Within r2SCAN, interstitial P in cubic Sc2O3 (space group Ia-3) (remark: the guest may have taken a host atom's site) is found to have a distance from the P atom to its nearest neighbour, Sc (charge -3) of 2.26 Å.